DFT results

[HSE06 hybrid DFT] Mg2RhSi (P6_3/mmc), (10-10)-oriented surface, 10.8-Å-thick slab: E_vac − EF = 3.62 eV
[BEEF-vdW] Y6MoSb2 (P-62m), (10-10)-oriented surface, 14.0-Å-thick slab: E_vac − EF = 3.13 eV
[DFT (PBEsol)] Hf3Si2 (P4/mbm), (101)-oriented surface, 6.4-Å-thick slab: E_vac − EF = 3.76 eV
[DFT (PBEsol)] Mg3La3PdIn2, thin (10-10)-oriented layer, slab thickness of about 13 Å, indexed in the ordered cell, In atoms nearest the surface replaced with Al: E_vac − EF = 2.98 eV
[DFT-LDA] NaPoSe2 (I4_1/amd), (101)-oriented surface, 10.7-Å-thick slab: E_vac − EF = 4.03 eV
[DFT (PBEsol)] TiSn2 (Fddd), (010)-oriented surface, 9.7-Å-thick slab: E_vac − EF = 3.99 eV
[r2SCAN meta-GGA] EuTiO3Cl, thin (100)-oriented layer, ~9 Å thick, outermost O replaced by S: E_vac − EF = 6.64 eV
[r2SCAN meta-GGA] SnPt2Se6, In substituting for Sn in a sheet, 1 in 4: E_vac − EF = 6.05 eV